Computed values

ωB97M-V//r2SCAN+rVV10 run on amorphous SiO2 with 4.1 OH per nm², trimethoxy(propyl)silane adsorbed, 1.45 nm² cell (remark: not checked against measurements; one patch of a glass that a learned potential made; the slab has a lower form) finished: ΔE_ads for the molecularly adsorbed state (negative = stable) = -1.47 eV